At the optB86b-vdW level, HfY₅N₆ [C2/m, no. 12] (pressure: 15 GPa) shows a density of states within about 0.4 eV of the Fermi energy of 0.117 states/eV per atom.

At the PBEsol+SOC level, Co₄FeCr₃ [I4/mmm, no. 139] (remark: doubtful) shows a density of states within about 0.4 eV of the Fermi energy of 1.150 states/eV per atom, a largest on-site spin moment of 1.671 μB and a largest orbital moment magnitude on any atom of 0.038 μB.

At the v2-sregTM level, Ni₃CoMgO₈ [R-3m, no. 166] ((11-20) in-plane biaxial strain of +3%) shows a density of states within about 0.4 eV of the Fermi energy of 0.648 states/eV per atom.

According to AM05, Ni8AuInSn2 [P3m1] (at 8 GPa) has a density of states within about 0.4 eV of the Fermi energy of 0.866 states/eV per atom.

According to r²SCAN, Ga3NSb2 [P3m1] has a density of states within about 0.4 eV of the Fermi energy of 0.184 states/eV per atom.

According to HSE06, Co₂CaGe₂ [I4/mmm, no. 139] has a density of states within about 0.4 eV of the Fermi energy of 0.239 states/eV per atom.

According to r²SCAN, Ti₄ZrSe₁₀ [P-3m1, no. 164] has a density of states within about 0.4 eV of the Fermi energy of 0.283 states/eV per atom.

According to PBEsol, GaAl₂Zn₃Au₃Ti₃ [P-1, no. 2] (P-1 configuration, 67% heteroatomic pairs) has a density of states within about 0.4 eV of the Fermi energy of 0.590 states/eV per atom.